First-principles data

Bi5SnCa8 (No. 82) | r²SCAN+rVV10 | Ca 3d contribution to N(EF) in states per eV per Ca atom 0.059 | Sn 5s contribution to N(EF) in states per eV per Sn atom 0.002 | Sn 5p contribution to N(EF) in states per eV per Sn atom 0.47 | Bi 6s contribution to N(EF) in states per eV per Bi atom 0.002 | Bi 6p contribution to N(EF) in states per eV per Bi atom 0.14
Sr2WO5 (C2/c) | r²SCAN + spin-orbit coupling | SOC-induced valence-band spin splitting 0.00 meV | linear-in-k valence-band spin-splitting parameter 0.00 eV Å | energy separation of the spin-split conduction bands 0.00 meV | spin-splitting strength α in the conduction band 0.00 eV Å
CrLi4GeO6 (No. 5) | r²SCAN+U | volume per atom 8.4 A^3/atom
Rh2RuTi3 (No. 123) | r²SCAN | imaginary dielectric function ε2 (interband only) at 3 eV 26 | imaginary dielectric function ε2 (interband only) at 5 eV 14